Calculated properties

crystal & symmetry & case & theory & remark & result \\
\hline
Si(100)-(2×1), with one Cl on each dimer atom & - & etch step ClF(g) → Cl (on the site's neighbour Si and a further Si) + F (on the site's own Si), with the surface's Si-Si parted, and Si-Cl formed (the first reaction of ClF near the Si-Si dimer bond of (*Si)2(*SiCl)SiCl), 1.18 nm² cell & r²SCAN+rVV10 & its k-points omit Γ, so the gap may be too wide & highest occupied level of the slab (before the step, relative to vacuum) -6.21 eV; lowest unoccupied level of the slab (before the step, relative to vacuum) -4.71 eV \\
amorphous SiO2 with 1.4 free OH per nm² & - & reaction Si* + 2 BF3(g) → [2 B in Si's place, with 2 F adsorbed]* + SiF4(g) at a top Si atom (originally bonded to 4 O), 1.45 nm² cell & r²SCAN+rVV10 & not checked against measurements; a state may be metastable; one patch of a glass that a learned potential made; the site is in a strained three-membered ring; the surface is metastable, as it has a lower form & reaction energy of the conversion -2.54 eV \\
amorphous HfO2 slab bearing 6.7 OH per square nanometer of surface & - & band of the Hf-O stretch of OH bonded to two Hf (one mode per cell) at the reacting site after the step O-H* + HfCl4 → O-HfCl3* + HCl, 1.2 nm² cell & r²SCAN+rVV10 & one small patch, and a learned potential made the glass; the product may have lower forms; less sure, as it couples to atoms that were held & share of the named motion in the band 76 % \\
4H-SiC & - & substitutional Mn impurity at the C site, 4H, C(k) site, q = +1, 2 unpaired electrons, off-center Mn resembling an interstitial-vacancy pair & DFT-PBEsol & from a small supercell, whose images affect the defect strongly & distance from Mn to Si (the 3 nearest Si among the neighbors of Mn and of its starting site) 2.14 Å; stretching force constant between Mn and Si (the 3 nearest Si among the neighbors of Mn and of its starting site) 13.9 eV/Å²; distance from Mn to C (the nearest C among the neighbors of Mn and of its starting site) 2.22 Å; stretching force constant between Mn and C (the nearest C among the neighbors of Mn and of its starting site) 4.0 eV/Å²; distance from Mn to C (the 2nd to 3rd nearest C among the neighbors of Mn and of its starting site) 2.26 Å; stretching force constant between Mn and C (the 2nd to 3rd nearest C among the neighbors of Mn and of its starting site) 2.8 eV/Å² \\
amorphous InGaO_x (In/Ga = 1/2) & - & O atom (bonded to 3 Ga at 1.85 to 1.93 Å), defect-free, quenched sample 5 & DFT (r2SCAN) & such values missed their lab check; a learned potential made the glass & quadrupole coupling C_Q of ¹⁷O 4.19 MHz; field-gradient asymmetry η 0.69 \\
subsurface interstitial F under the Al-terminated γ-TiAl(110) surface & - & indices of the four-atom cell, the most weakly bound atom of an adsorbed layer of 10.2 F atoms/nm² (7 per cell), with the others left on the surface, most stable site 2.15 to 5 Å deep & rev-vdW-DF2 & - & largest displacement of a host atom (in the cell, from all its F atoms together) 0.84 Å; strain energy of the host lattice (in the cell, from all its F atoms together) 3.22 eV \\
adsorbate-free Co(0001) & - & C atom (bonded to 3 H and C; 3.4 Å above the adsorbate-free surface's top heavy atom) of intact adsorbed AlEt3, coverage 1.19 per nm² & r²SCAN+rVV10 & partly dissociated, with a bond stretched by over 18%; at best metastable, as a reacted form is lower & shortest bond length C-H 1.09 Å; longest bond length C-H 1.10 Å; bond length C-C 1.53 Å \\
perovskite KNbO3 & - & (111) film at +2% biaxial strain, space group Cm, pseudocubic axes a ≤ b ≤ c & DFT (LDA) & not checked against measurements & lattice constant a 4.000 Å; lattice constant b 4.000 Å; lattice constant c 4.000 Å; volume per formula unit 63.95 Å³; mean bond angle at the anions that join octahedra 171.9 degrees; largest deviation of a cell angle from 90° 1.3 degrees \\
amorphous InGaZnO_x (In/Ga/Zn molar ratio 5/1/6) & - & In atom (bonded to 5 O; 2.70 Å from the defect) at interstitial H (charge -1; as a hydroxyl; nearest metals Zn at 2.4 Å, Zn at 2.4 Å, In at 2.6 Å, In at 2.7 Å and Ga at 3.1 Å) & DFT (r2SCAN) & not checked against measurements; a learned potential made the glass; it may ionize in a larger cell; metals trap two of the electrons, and in HSE06 such forms are almost never as stable as charge +1; without the cell's charged background, about 0.2 eV higher per unit of positive charge; with the core hole its sign may differ & initial-state In 1s binding-energy shift (relative to its element's mean in the defect-free film) -0.21 eV; initial-state In 1s binding-energy shift (relative to the same atom without the defect) 0.11 eV \\
amorphous InGaZnO4 bearing 6.9 OH groups per square nanometer & - & C atom (in C4H12HfN2; bonded to 3 H and N; one of 4 alike) of the adsorbed product of the step O-H* + O-Hf(NMe2)3* → (O)2Hf(NMe2)2* + HNMe2 (earlier: Hf(NMe2)4 binds at O-H and loses NMe2 as HNMe2), coverage 0.86 per nm² & r²SCAN ΔSCF on r²SCAN+rVV10 geometries & not checked against measurements; one small patch, and a learned potential made the glass; the surface is metastable, as it has a lower form; the product may have lower forms & core-level C 1s binding-energy shift (relative to C bonded to 3 H and N in gaseous Hf(NMe2)4, a mean over 8 such atoms) -0.86 eV; initial-state part of the C 1s shift (relative to C bonded to 3 H and N in gaseous Hf(NMe2)4, a mean over 8 such atoms) 0.03 eV; final-state (screening) part of the C 1s shift (relative to C bonded to 3 H and N in gaseous Hf(NMe2)4, a mean over 8 such atoms) -0.89 eV \\
amorphous InGaZnO_x (In/Ga/Zn molar ratio 3/1/2) & - & In atom (bonded to 6 O; 3.84 Å from the defect) at an O vacancy with one H 2.8 Å away (charge -1; as H on metal; the missing O was bonded to 2 In, 1 Ga and 1 Zn; the metals nearest to the vacant site are In at 1.5 Å, In at 2.1 Å, Zn at 2.2 Å, Ga at 2.2 Å and Ga at 3.4 Å) & DFT (r2SCAN) & such values missed their lab check, which had only other elements; a learned potential made the glass; metals trap two of the electrons, and in HSE06 such forms are almost never as stable as charge +1 & quadrupole coupling C_Q of ¹¹⁵In 201 MHz; field-gradient asymmetry η 0.30 \\
the gas-phase ligand exchange RhH(CO)4 + Ga(CH3)3 → Rh(CH3)(CO)4 + GaH(CH3)2 & - & - & CCSD(T)//ωB97X-D3(BJ) & not checked against measurements & reaction enthalpy at 298 K 62.3 kJ/mol \\
near-interface V_N–O defect in the Al2O3/GaN(0001) stack & - & 6.2 Å into the GaN from interface 2, the N face, (000-1), of GaN against Al2O3 & hybrid DFT (HSE06) & one site in one model; shallow levels aren't counted & stable charge across the gap of GaN 1 e \\
Ge(001)-(2×1):H surface, apart from the reacting sites & - & reaction CH3* + H* → CH4(g) (recombinative desorption) at the two atoms of one dimer (Ge-CH3 and Sn-H), 2.56 nm² cell & RPBE//r²SCAN+rVV10 & r2SCAN+rVV10 missed its lab check on barriers; the surface rearranged as it relaxed & activation barrier 1.82 eV; reverse barrier (from the adsorbed products) 1.70 eV \\
β-Si3N4(0001) with 6.0 NH2 and 6.0 NH per nm² & - & etch step (*N)2(*NH)Si(NH2) + HCl(g) → (*N)2(*NH)SiCl + NH3(g) (HCl replacing NH2), 1.50 nm² cell & r²SCAN+rVV10 & not checked against measurements; a proton is already shared or passed in the adsorbed state & adsorption energy before reaction (negative if bound) -1.07 eV \\
amorphous In-Zn oxide (In:Zn = 1:3) & - & Zn atom (bonded to 4 O; 1.51 Å from the defect) at an O vacancy (charge +2; the missing O was bonded to 4 Zn; nearest metals Zn at 1.5 Å, Zn at 1.9 Å, Zn at 2.8 Å, Zn at 2.9 Å and Zn at 3.0 Å) & HSE06 on r²SCAN geometries & such values missed their lab check; a learned potential made the glass; includes a lasting rearrangement of the glass & quadrupole coupling C_Q of ⁶⁷Zn 27.7 MHz \\
bare RuAl(110) & - & ordered monolayer of the phosphonic acid C7H9O3P (R-PO(OH)2 → RPO3H* + ½ H2, R = benzyl), 3.99 molecules per nm², 2 per cell & r²SCAN+rVV10 on rev-vdW-DF2 geometries & not checked against measurements; r2SCAN+rVV10's magnetism here may be an artefact & reaction energy per molecule (from the uncoated surface and the gas, negative if favourable) -2.41 eV; work function of the uncoated surface 4.81 eV \\
WC & P-6m2 & free-standing 0.71 nm thick (0001) film, 5 atomic layers, both faces W-terminated, with 6.8 O atoms/nm² adsorbed in an ordered layer on the top face, 300 K, current along [11-20] & RPBE on rescaled r²SCAN geometries & not checked against measurements & ballistic conductance per width (Fermi level shifted by -0.2 eV) 5.24 G₀/nm; ballistic conductance per width (Fermi level shifted by -0.1 eV) 4.60 G₀/nm; ballistic conductance per width (Fermi level shifted by +0.1 eV) 4.25 G₀/nm; ballistic conductance per width (Fermi level shifted by +0.2 eV) 3.96 G₀/nm \\
zinc-blende BP & F-43m & interstitial Pd & r²SCAN with HSE06 band edges & a lower state may be missing; a further charge may be stable & highest stable charge 1 e; lowest stable charge 0.00 e \\
the aqueous oxidation of the Si-H bond of Si(OH)-H on an edge of a ten-atom cage cut from silicon and capped with H, as on a (100) face (a cluster model of silicon) by ClO⁻ & - & 3 further explicit waters, etchant at 1 mol/L, multistep oxidation & LC-ωPBE-D3(BJ)/SMD//B3LYP-D4 & this method missed its lab check; only the oxidant's O transfer was searched, and its Cl transfer may be much faster & Gibbs energy barrier at 25 °C (largest rise from the reactants or any minimum reached first) 91.9 kJ/mol; log10 of the Eyring rate per bond in s⁻¹ (25 °C, 1 mol/L of etchant) -3.3 \\
titanium adatom on palladium (100) & - & - & DFT-PBEsol & the same calculation in r2SCAN+rVV10 missed its lab check on metal adatoms; the adatom is metastable, as it's lower once it enters or rearranges the surface & adsorption energy from the free atom (negative if bound) -7.672 eV \\
superlattice of alternating rutile TiO2 and GeO2 layers in the (101) orientation & - & 2 and 2 cation planes in turn, stress-free, space group P21/c & DFT-PBEsol & not checked against measurements & lowest zone-center optical phonon (48-atom cell, no LO-TO splitting) 99 cm-1; highest zone-center optical phonon (48-atom cell, no LO-TO splitting) 803 cm-1 \\
clean (10-10) facet of AlN & - & ordered monolayer of the thiol C12H10S (R-SH → RS* + H*, R = biphenyl-4-yl, H* on a surface anion), 4.32 molecules per nm², 2 per cell & BEEF-vdW on rev-vdW-DF2 geometries & this kind of calculation missed its lab check; such changes were mostly too negative & change in work function on coating (the step in the vacuum level, with no band bending) -0.51 eV \\
tetragonal barium metatitanate & P4mm, no. 99 & substitutional lead on the barium site (Pb_{Ba}) & DD-RSH-CAM & the perfect host is probably unstable at 0 K & distance from the Pb atom to its nearest neighbour, O (charge 0) 2.42 Å; displacement of the Pb atom from the lattice site (charge 0) 0.38 Å \\